- product complex of the gas-phase ligand exchange Zr(N(CH3)2)4 + SiH2Cl2 → Zr(N(CH3)2)3Cl + SiH2ClN(CH3)2, singlet: ωB97X-D3(BJ) scissile Zr–N bond distance 2.43 Å, Mayer bond order of the Zr–N bond broken in the reaction 0.33, scissile Si–Cl bond distance 4.13 Å, Mayer bond order of the Si–Cl bond broken in the reaction 0.00, Zr–Cl distance (bond formed in the reaction) 2.40 Å, Zr-Cl MBO (bond formed on reaction) 1.05
- protonolysis channel of the gas-phase ZrF4 + HN(CH3)2 reaction leading to Zr(N(CH3)2)F3 + HF: ωB97X-D3(BJ) newly formed Zr–N bond distance in product 1 2.00 Å, BO_Mayer(Zr–N) of the new bond in product 1 0.99, q_Zr (Hirshfeld, product 1) 0.91 e, interatomic distance R(H-F) of the newly created bond in the second product 0.93 Å, Mayer bond order (MBO) of the newly formed H–F bond in the second product 0.97
- the gas-phase protolysis Zr(NH2)F3 + NH3 → Zr(NH2)2F2 + HF: ωB97X-D3(BJ) newly formed Zr–N bond distance in product 1 2.03 Å, BO_Mayer(Zr–N) of the new bond in product 1 1.00, q_Zr (Hirshfeld, product 1) 0.90 e, interatomic distance R(H-F) of the newly created bond in the second product 0.93 Å, Mayer bond order (MBO) of the newly formed H–F bond in the second product 0.97